Calculated properties

We ran r2SCAN with independent particles and HSE06's gap, at 589 nm on CaFe2O4-type SrY₂O₄ and found that its double refraction at 589 nm (if that is longer than the direct-gap wavelength) is 0.036 and its refractive index n at 589 nm (below the direct band gap) is 1.94.